First-principles data

When trigonal Nb3Al2Mo4 (No. 164) (-3% uniaxial strain along [1-100]) is calculated with DFT (r2SCAN), the volume is 16.2 Å³ per atom. We ran DFT (r2SCAN) on tetragonal ordered CuIn0.5Ga0.5S2 (No. 121) and found that its calculated smallest direct gap is 0.608 eV. When hexagonal EuPd5 (No. 191) (on the lattice of EuNi5) is calculated with PBEsol+SOC, the density of states within about 0.2 eV of the Fermi level is 1.470 states/eV per atom, the largest spin moment on one atom is 6.306 μB and the largest orbital moment on one atom, in size is 0.773 μB. When SrAg3 (Pnma) is calculated with hybrid DFT (HSE06), the formation energy is -0.20 eV per atom. We ran hybrid DFT (HSE06) on tetragonal Co4ZnIn3 (No. 123) and found that its volume is 13.8 Å³ per atom. We ran vdW-DF3-opt2 on RuCoNi2Si8 (R-3m) and found that its calculated band gap is 0.00 eV. When rhombohedral PdPt2Si4 (No. 166) (-0.8% biaxial strain in the (0001) plane) is calculated with DFT (r2SCAN), the volume is 15.7 Å³ per atom. When tetragonal GdRhP (No. 109) is calculated with DFT (r2SCAN), the magnetic moment is 2.37 μB per atom. We ran r2SCAN+rVV10 on rhombohedral tetraphosphorus triselenide (P4Se3) (No. 166) and found that its density of states within about 0.2 eV of the Fermi level is 0.096 states/eV per atom. We ran DFT (LDA) on CaCu2AsSb (P3m1) (remark: doubtful: it includes the strain energy of another functional's geometry) and found that its formation energy is -0.37 eV per atom. We ran DFT (PBEsol) on monoclinic TiV2TaC4 (No. 10) and found that its volume is 9.6 Å³ per atom. When tetragonal La2PdZnP2O2 (No. 115) is calculated with MACE-MPA-0 (machine-learned potential), the shear modulus (Hill average) is 42.16 GPa, the Young's modulus (Hill average) is 108.9 GPa, the elastic constant C11 is 159.7 GPa, the elastic constant C12 is 62.00 GPa, the elastic constant C13 is 59.10 GPa and the elastic constant C33 is 115.7 GPa. When cubic Li2MgGe (No. 216) is calculated with hybrid DFT (HSE06), the calculated smallest direct gap is 1.950 eV. We ran PET-OMat-S (machine-learned potential) on Ag4CuIn3 (P3m1) (+1.6% biaxial strain in the (11-20) plane) and found that its energy relative to the unstrained cell is 2.228 meV/atom and its mean in-plane stress, positive in tension is 1.166 GPa. When Sr2MoCdO6 (Fm-3m) (on the lattice of Sr2UCdO6) is calculated with hybrid DFT (HSE06) (remark: doubtful), the hole mass (harmonic mean over directions) is 1.752 m_e. When rhombohedral tellurium trioxide (TeO3) (No. 167) (-0.8% uniaxial strain along [0001]) is calculated with SG4, the electron effective mass is 0.51 electron masses.